{"formula": "ordered Ga0.5Al0.5Sb", "sg": "P3m1", "case": "(11-20) face, 8.7 Å thick layer", "xc": "GGA-PBEsol", "ionization energy [eV]": 4.9}
{"formula": "zinc-blende CdO", "case": "(110) face, 9.0 Å thick layer", "xc": "HSE06+D3(BJ)", "ionization energy [eV]": 6.5}
{"formula": "beta-GaTe", "case": "2D form, 4-layer slab", "expt.": "GaTe (C2/m): ionisation energy = 4.95 eV", "xc": "DFT-LDA", "ionization energy [eV]": 4.8}
{"formula": "GaAl2P3", "sg": "P3m1", "case": "(11-20) face, 5.8 Å thick layer", "xc": "optB88-vdW", "ionization energy [eV]": 5.7}